Calculated properties

Cd2Al2Te5 (space group P-3m1) by r²SCAN (remark: doubtful: it includes the strain energy of another functional's geometry) → ΔH_f -0.5 eV per atom
AgNi2IO6 (space group No. 146) by r²SCAN (remark: not the ground state) → ΔH_f -0.6 eV per atom
AgCrTe2 (space group No. 8) by GGA-PBEsol (remark: not the ground state; doubtful: it includes the strain energy of another functional's geometry) → ΔH_f 0.0 eV per atom
Cs3SnSb3 (space group No. 8) by GAM (remark: doubtful: it includes the strain energy of another functional's geometry) → ΔH_f -0.3 eV per atom
TaRh2Al5 (space group I4/mmm) by GGA-PBEsol → ΔH_f -0.7 eV per atom
Mo4IrRhCo2 (space group No. 123) by mBEEF → ΔH_f -0.1 eV per atom
Al3GaS4F4 (space group P3m1) by rVV10 → ΔH_f -2.0 eV per atom
TlFeCl6 (space group No. 148) by SCAN (remark: doubtful: it includes the strain energy of another functional's geometry) → ΔH_f -0.9 eV per atom
Bi2CN2O2 (space group P-3m1) by DFT-LDA → ΔH_f -0.7 eV per atom
Ge2AlTaO6 (space group No. 148), R-3 order with 0% unlike pairs by GAM (remark: doubtful: it includes the strain energy of another functional's geometry) → ΔH_f -1.7 eV per atom
ZnGa2SeTe3 (space group P1), P1 order with 42% unlike pairs by HSE → ΔH_f -0.6 eV per atom
Ca4S3 (space group No. 166) by HSE → ΔH_f -2.0 eV per atom
NaAlS2 (space group No. 122) by PET-OMat-S (machine-learned potential) → ΔH_f -1.2 eV per atom
PbSi4C (space group No. 156) by DFT-LDA → ΔH_f 0.3 eV per atom
Co3Pd (space group No. 44) by GGA-PBEsol → ΔH_f 0.1 eV per atom
TiCuAg (space group P6/mmm) by r²SCAN → ΔH_f 0.1 eV per atom
YCuAl4Ge2 (space group R-3m) by GGA-PBEsol → ΔH_f -0.4 eV per atom
PdGeS2Te (space group C2/m) by r2SCAN+rVV10 → ΔH_f -0.4 eV per atom
C6HI2N3O6 (space group No. 5) by HSE06+D3(BJ) (remark: doubtful: it includes the strain energy of another functional's geometry) → ΔH_f 0.0 eV per atom
Ba9Ge4O (space group I4/m) by GGA-PBEsol → ΔH_f -0.8 eV per atom
TiTaV2C4 (space group No. 12) by PET-OMat-S (machine-learned potential) → ΔH_f -0.6 eV per atom
ordered Mg0.125Hg0.875O (space group No. 8) by GGA-PBEsol → ΔH_f -0.5 eV per atom
Cd2SnGeP4 (space group Aem2) by SG4 → ΔH_f 0.0 eV per atom
K2TiFCl4 (space group No. 123) by r²SCAN → ΔH_f -2.4 eV per atom
Pb4SnSe3Te2 (space group No. 160) by mBEEF (remark: doubtful: it includes the strain energy of another functional's geometry) → ΔH_f -0.4 eV per atom
Cd3MgS2Te2 (space group No. 6) by MACE-MPA-0 (machine-learned potential) → ΔH_f -0.6 eV per atom
Ir3Fe (space group No. 194) by PET-OMat-S (machine-learned potential) (remark: not the ground state) → ΔH_f 0.0 eV per atom
BaSr4Ca (space group No. 38) by HSE → ΔH_f 0.0 eV per atom
Ca2HfZr3Ir4 (space group No. 21) by DFT-LDA (remark: doubtful: it includes the strain energy of another functional's geometry) → ΔH_f -0.7 eV per atom
RbCaVI2Cl4 (space group No. 5), spins ferromagnetic by r²SCAN (remark: doubtful: it includes the strain energy of another functional's geometry) → ΔH_f -1.9 eV per atom
YTaPb (space group No. 129) by r2SCAN+rVV10 → ΔH_f -0.3 eV per atom
Hf3RhCo4Ir4 (space group No. 10) by r²SCAN → ΔH_f -0.5 eV per atom